DFT results

trigonal Al₂WO₆ (aluminum tungsten oxide) [P3̄1m], (0001) biaxial strain, ε = -3.6%
functional: DFT (PBEsol)
minimum optical phonon frequency ω_min at the Γ point (imaginary modes negative): 267.7 cm⁻¹
⟨ε∞⟩: 5.293
n_avg (long-wavelength limit, mean over directions): 2.301
birefringence (ne − no): 0.252

Sr2SiO4 [P21/m]
functional: rigid-ion Morse (force field)
minimum optical phonon frequency ω_min at the Γ point (imaginary modes negative): 43.77 cm⁻¹

zinc-blende gallium monoarsenide [F4̄3m], under uniaxial strain of +3.6% in the [111] direction, other dimensions fixed
functional: SG4
minimum optical phonon frequency ω_min at the Γ point (imaginary modes negative): 245.2 cm⁻¹

triclinic Se₅S₃ [P1], P = 2 GPa
functional: HSE06+D3
minimum optical phonon frequency ω_min at the Γ point (imaginary modes negative): 34.10 cm⁻¹

Ta3Mn3Ir3Al2Tl [Imm2], -2.25% biaxial strain in the (001) plane
functional: DFT (PBEsol)
minimum optical phonon frequency ω_min at the Γ point (imaginary modes negative): 96.93 cm⁻¹

tetragonal Nb-Ru-Pt-Al compound NbRuPtAl [I4̄m2]
functional: SevenNet-l3i5 (machine-learned potential)
minimum optical phonon frequency ω_min at the Γ point (imaginary modes negative): 76.19 cm⁻¹

alpha-VIr [Cmmm], -1.5% uniaxial strain along [100], other dimensions held
functional: SG4
minimum optical phonon frequency ω_min at the Γ point (imaginary modes negative): 126.5 cm⁻¹

CuAg2Pd [I4/mmm]
functional: DFT (PBEsol)
minimum optical phonon frequency ω_min at the Γ point (imaginary modes negative): 123.5 cm⁻¹

cubic Mo-Ag compound Mo₃Ag [Pm3̄n]
functional: MACE-MPA-0 (machine-learned potential)
minimum optical phonon frequency ω_min at the Γ point (imaginary modes negative): 73.15 cm⁻¹

trigonal SnGe₄Si₇ [P3m1]
functional: DFT (PBEsol)
minimum optical phonon frequency ω_min at the Γ point (imaginary modes negative): 38.00 cm⁻¹

AlB2-type vanadium diboride, shear strain of +1.5% between the [0001] and [11̄00] directions
functional: r2SCAN meta-GGA
minimum optical phonon frequency ω_min at the Γ point (imaginary modes negative): 467.0 cm⁻¹

hexagonal Ni-Sn compound NiSn [P6₃/mmc]
functional: optB88-vdW
minimum optical phonon frequency ω_min at the Γ point (imaginary modes negative): 132.9 cm⁻¹